DFT results

We ran r2SCAN+rVV10 on triclinic C₁₂H₇F₄I₂NO [P1̄, triclinic] and found that its average Bader volume per C atom is 9.8 Å³, its average Bader volume per H atom is 6.5 Å³, its average Bader volume per O atom is 15.4 Å³, its average Bader volume per N atom is 10.2 Å³, its average Bader volume per I atom is 43.1 Å³ and its average Bader volume per F atom is 15.4 Å³.
When trigonal AcCoIO₆ [P312, trigonal] is calculated with DFT-r2SCAN, the average Bader volume per Co atom is 9.2 Å³, the average Bader volume per Ac atom is 22.8 Å³, the average Bader volume per I atom is 8.5 Å³ and the average Bader volume per O atom is 14.6 Å³.
We ran DFT-r2SCAN on monoclinic C₂CrMnSc [C2/m, monoclinic] and found that its average Bader volume per Sc atom is 10.5 Å³, its average Bader volume per Cr atom is 10.4 Å³, its average Bader volume per Mn atom is 9.7 Å³ and its average Bader volume per C atom is 13.0 Å³.
When SnSbS2Br [P21/m] is calculated with r2SCAN+rVV10, the average Bader volume per Sn atom is 34.2 Å³, the average Bader volume per Sb atom is 21.6 Å³, the average Bader volume per S atom is 28.1 Å³ and the average Bader volume per Br atom is 37.1 Å³.
We ran DFT-r2SCAN on CaAgBiS3 [P21/m] and found that its average Bader volume per Ag atom is 18.3 Å³, its average Bader volume per Ca atom is 14.2 Å³, its average Bader volume per Bi atom is 21.3 Å³ and its average Bader volume per S atom is 29.0 Å³.
When orthorhombic Au₁₄GeMg [Amm2, orthorhombic] is calculated with DFT-r2SCAN, the average Bader volume per Mg atom is 5.6 Å³, the average Bader volume per Au atom is 18.5 Å³ and the average Bader volume per Ge atom is 16.5 Å³.
We ran DFT-r2SCAN on rhombohedral CrV₃ [R3̄m, rhombohedral] and found that its average Bader volume per V atom is 12.5 Å³ and its average Bader volume per Cr atom is 14.7 Å³.
When hexagonal B₆Ta₂Yb [P6/mmm, hexagonal] is calculated with DFT-r2SCAN, the average Bader volume per Yb atom is 12.9 Å³, the average Bader volume per Ta atom is 11.4 Å³ and the average Bader volume per B atom is 8.6 Å³.
We ran DFT-r2SCAN on monoclinic CaFO₄Ru [C2/m, monoclinic] and found that its average Bader volume per Ca atom is 11.8 Å³, its average Bader volume per Ru atom is 12.1 Å³, its average Bader volume per O atom is 17.2 Å³ and its average Bader volume per F atom is 17.7 Å³.
We ran DFT-r2SCAN on Pd5BiSe [P4/mmm] and found that its average Bader volume per Pd atom is 17.3 Å³, its average Bader volume per Bi atom is 19.4 Å³ and its average Bader volume per Se atom is 16.3 Å³.
When monoclinic C₄La₃Ru [C2/m, monoclinic] is calculated with DFT-r2SCAN, the average Bader volume per La atom is 21.8 Å³, the average Bader volume per Ru atom is 21.1 Å³ and the average Bader volume per C atom is 13.9 Å³.
When tetragonal MgRhSn₄ [I4/mcm, tetragonal] is calculated with DFT-r2SCAN, the average Bader volume per Mg atom is 6.6 Å³, the average Bader volume per Rh atom is 21.7 Å³ and the average Bader volume per Sn atom is 26.4 Å³.
We ran DFT-r2SCAN on cubic RuZn₃ [Pm3̄m, cubic] and found that its average Bader volume per Ru atom is 17.1 Å³ and its average Bader volume per Zn atom is 12.1 Å³.
We ran r2SCAN+rVV10 on orthorhombic AgCaSe₄U [Imma, orthorhombic] and found that its average Bader volume per Ag atom is 24.6 Å³, its average Bader volume per Ca atom is 13.7 Å³, its average Bader volume per U atom is 19.9 Å³ and its average Bader volume per Se atom is 35.0 Å³.
When monoclinic BaF₅Ti [C2/c, monoclinic] is calculated with r2SCAN+U, the average Bader volume per Ba atom is 25.3 Å³, the average Bader volume per Ti atom is 8.3 Å³ and the average Bader volume per F atom is 17.2 Å³.
We ran DFT-r2SCAN on AgCu3S3 [R-3] and found that its average Bader volume per Ag atom is 17.6 Å³, its average Bader volume per Cu atom is 12.1 Å³ and its average Bader volume per S atom is 21.8 Å³.